Q: What does HSE06 with spin–orbit coupling give for holes in Cd4Te3S (Pmm2)?
A: The thermopower at 900 K for a doping level of 1e+18 cm⁻³ is 609 μV K⁻¹, the thermopower at 900 K for a doping level of 1e+19 cm⁻³ is 413 μV K⁻¹, the thermopower at 900 K for a doping level of 1e+20 cm⁻³ is 225 μV K⁻¹ and the thermopower at 900 K for a doping level of 1e+21 cm⁻³ is 78 μV K⁻¹.

Q: What does HSE06 with spin–orbit coupling give for p-type transport in monoclinic Cd2ClP3 (No. 15)?
A: The thermopower at 900 K for a doping level of 1e+18 cm⁻³ is 653 μV K⁻¹, the thermopower at 900 K for a doping level of 1e+19 cm⁻³ is 455 μV K⁻¹, the thermopower at 900 K for a doping level of 1e+20 cm⁻³ is 265 μV K⁻¹ and the thermopower at 900 K for a doping level of 1e+21 cm⁻³ is 109 μV K⁻¹.